compound, system, functional, Bader charge of the Zn atom (defect charge 0) [e], Bader charge of the Zn atom (defect charge -2) [e]
rhombohedral BaTiO3, Ti-site Zn (ZnTi), DFT (r2SCAN), 1.36, 1.37